Simulation summary

We ran r²SCAN+rVV10 shifted to the HSE06 gap on CsK5I6 [#12] and found that its refractive index n (λ → ∞) is 1.72, its high-frequency relative permittivity is 2.96, its refractive index n (λ = 589 nm) is 1.76, its optical anisotropy Δn in the long-wavelength limit is 0.000, its 589 nm birefringence is 0.000 and its reciprocal dispersive power is 27. When YCo6Zn6 [#71] is calculated with r²SCAN, the N_4d(EF) of Y in states/(eV·Y atom) is 0.54, the N_3d(EF) of Co in states/(eV·Co atom) is 0.28 and the N_3d(EF) of Zn in states/(eV·Zn atom) is 0.007. We ran r²SCAN on AuRh2Te4 [#12] and found that its density of states at the Fermi level with spin-orbit coupling is 0.29 per eV per atom. When CePuO5 [#15] is calculated with r²SCAN shifted to the HSE06 gap, the calculated onset–gap separation (E_onset − E_gap) is 0.14 eV, the threshold energy for direct absorption of 10 per micrometer is 2.46 eV, the absorption coefficient at 589 nm from direct transitions is 0.00 per μm and the ideal solar conversion efficiency of a 0.5 micron thick PV cell without phonon-assisted absorption is 13.4 %.